DFT results

PBE gives YScAlN<sub>3</sub> (space group Imm2) (remark: doubtful: it includes the strain energy of another functional's geometry) a formation energy from the elements of -1.5 eV per atom.

PBE predicts that HfZrBr<sub>8</sub> (space group P2) (remark: doubtful) has a m<sub>h</sub>* (harmonic average over directions) of 1.373 m₀.

LDA predicts that PbSi<sub>7</sub> (space group I-42m) has a bulk elastic modulus of 81 GPa.

PET-OMat-S+D3(BJ) (machine-learned potential) predicts that zincblende GaN (space group F-43m) (at 4 GPa) has a bulk elastic modulus of 193 GPa. Experiment gives GaN (wurtzite, P63mc) a bulk modulus of 187 GPa (bulk material, high-pressure X-ray diffraction).